{"formula": "lanthanum gallium phosphide (LaGa2P3)", "sg": "Amm2", "case": "treated as non-magnetic", "xc": "r2SCAN+rVV10", "volume [Å^3/atom]": 22.8}